DFT results

ordered Mg0.5Zn0.5MoN2 in P-3m1 by TASK => computed bandgap energy 1.09 eV
Bi2SrO4 in C2/m, (100) in-plane biaxial strain of -3%, no out-of-plane cell relaxation by rev-vdW-DF2 => computed bandgap energy 2.47 eV
Au3YO6 in P-1, in the ScAu3O6 lattice by DD-PBE0 => computed bandgap energy 2.40 eV
CuPd3O in Pm-3m by HSE06 => computed bandgap energy 0.00 eV
CuPt4Ni3 in P4/mmm, at p = 5 GPa by HSE06 => computed bandgap energy 0.00 eV
GeCl3F3Si in C2/m, at p = 3 GPa by HSE06+D3 => computed bandgap energy 6.34 eV
ScGa2AlN4 in Pm by r2SCAN0 => computed bandgap energy 5.02 eV
BaSnO3 (barium stannate) in R-3, at p = 5 GPa by HSE06 => computed bandgap energy 4.67 eV; vs lab value: BaSnO3 (perovskite, Pm-3m) at ambient pressure: band gap = 3.1 eV